IrRhNi2Al4 (#123), (110) face, slab thickness = 10.4 Å
functional: LDA
average DOS within approximately ±0.2 eV of the Fermi level: 0.449 states/eV per atom

Ba2Cu3O5 (#65), (100) face, slab thickness = 5.9 Å
functional: HSE06
average DOS within approximately ±0.2 eV of the Fermi level: 0.215 states/eV per atom

HfZr2Ga2 (#127), (100) face, slab thickness = 7.2 Å
functional: HSE06
average DOS within approximately ±0.2 eV of the Fermi level: 0.917 states/eV per atom

HfTa2Te6 (#12)
functional: HSE06+D3(BJ)
average DOS within approximately ±0.2 eV of the Fermi level: 0.416 states/eV per atom

La3IrPt (#12), (110) face, slab thickness = 8.2 Å
functional: PBEsol
average DOS within approximately ±0.2 eV of the Fermi level: 0.918 states/eV per atom

AmOCl (americium oxychloride) (#129), (100) face, slab thickness = 9.9 Å
functional: r2SCAN
remark: doubtful
average DOS within approximately ±0.2 eV of the Fermi level: 0.630 states/eV per atom
electron spin polarization in an energy window around E_F: 100 %

Ta4CoAl (#124), (101) face, slab thickness = 7.8 Å
functional: HISS
average DOS within approximately ±0.2 eV of the Fermi level: 0.614 states/eV per atom

WMo2Si6 (#69), (001) face, slab thickness = 13.6 Å
functional: LDA
average DOS within approximately ±0.2 eV of the Fermi level: 0.374 states/eV per atom

SrZnGa (#44), (010) face, slab thickness = 11.3 Å
functional: r2SCAN
remark: doubtful
average DOS within approximately ±0.2 eV of the Fermi level: 0.410 states/eV per atom

Pt7Ag2 (#162)
functional: SCAN+rVV10
average DOS within approximately ±0.2 eV of the Fermi level: 1.027 states/eV per atom

HfTaVC2 (#160), (11-20) face, slab thickness = 4.7 Å
functional: r2SCAN+D3(BJ)-ATM
average DOS within approximately ±0.2 eV of the Fermi level: 0.544 states/eV per atom

Au7Ag2 (#162), (10-10) face, slab thickness = 8.6 Å
functional: LDA
remark: doubtful
average DOS within approximately ±0.2 eV of the Fermi level: 0.203 states/eV per atom